a-In-Ga-O (cation ratio In:Ga = 2:1), O atom (bonded to 2 In and 2 Ga; 2.54 Å from the defect) at an O vacancy holding one H (charge -1; as H on metal; the missing O was bonded to 2 In and 2 Ga; nearest metals In at 1.6 Å, In at 2.0 Å, Ga at 2.2 Å, Ga at 3.0 Å and Ga at 3.3 Å) by HSE06 on r²SCAN geometries (remark: such values missed their lab check; a learned potential made the glass; it may ionize in a larger cell; metals trap two of the electrons, and in HSE06 such forms are almost never as stable as charge +1; includes a lasting rearrangement of the glass) → ¹⁷O quadrupole coupling constant (C_Q) 1.22 MHz
amorphous Ga-Zn oxide (Ga:Zn = 5:1), O atom (bonded to 2 Ga and 1 Zn; 3.08 Å from the defect) at interstitial H (charge -1; as a hydroxyl; nearest metals Ga at 2.3 Å, Ga at 2.4 Å, Ga at 2.6 Å, Ga at 2.7 Å and Zn at 3.1 Å) by HSE06 on r²SCAN geometries (remark: such values missed their lab check; a learned potential made the glass; metals trap two of the electrons) → ¹⁷O quadrupole coupling constant (C_Q) 5.35 MHz
glassy Ga2O3, O atom (bonded to 3 Ga; 2.93 Å from the defect) at an O vacancy holding two H (charge 0; as two H on metals; the missing O was bonded to 3 Ga; nearest metals Ga at 1.9 Å, Ga at 2.2 Å, Ga at 2.6 Å, Ga at 2.7 Å and Ga at 2.9 Å) by DFT-r2SCAN (remark: such values missed their lab check; a learned potential made the glass) → ¹⁷O quadrupole coupling constant (C_Q) 4.94 MHz, electric field gradient asymmetry parameter 0.28
a-Ga-Zn-O (cation ratio Ga:Zn = 2:1), O atom (bonded to 2 Ga and 1 Zn; 3.54 Å from the defect) at interstitial H (charge +1; as a hydroxyl; nearest metals Ga at 2.4 Å, Zn at 2.5 Å, Zn at 2.6 Å, Ga at 2.7 Å and Ga at 3.0 Å) by HSE06 on r²SCAN geometries (remark: such values missed their lab check; a learned potential made the glass; includes a lasting rearrangement of the glass) → ¹⁷O quadrupole coupling constant (C_Q) 6.41 MHz